Calculated properties

[DFT-HSE06] Ga2Al2As3Sb (space group C2), -3% biaxial strain in the (001) plane, other dimensions held: mean nearest-neighbour distance = 2.433 Å, min. Sb–1NN distance = 2.560 Å, longest center-to-vertex distance in the Sb coordination polyhedron = 2.587 Å